First-principles data

Crystal & Space group & Theory & Result \\
\hline
AlCaLaO4 & I4mm & DFT (r2SCAN) & bulk modulus 169 GPa \\
As3ClMn5O12 & P63/m & r2SCAN+U & net magnetization 0.0 μB per atom \\
AgGaS2Se2Zn2 & Cm & AMSET without the carriers' screening of phonons (r2SCAN's bands fitted to HSE06's, with spin-orbit coupling) & relative contribution of polar optical phonons to electron scattering in the pure crystal at 600 K 96 %; AMSET n-type PF_best/PF_worst at 600 K and the optimal doping for the best axis 1.9; AMSET power factor at 600 K and optimal electron doping along the most favourable axis 5.5 μW/(cm K²); AMSET n-type conductivity at 600 K for n = 10¹⁹ cm⁻³ 86 S/cm; AMSET carrier mobility at an n-type doping level of 10¹⁹ cm⁻³ and T = 600 K 54 cm² V⁻¹ s⁻¹ \\
K2Se4W (001) & Pnma & r2SCAN+rVV10 & surface energy γ 0.2 J/m2 \\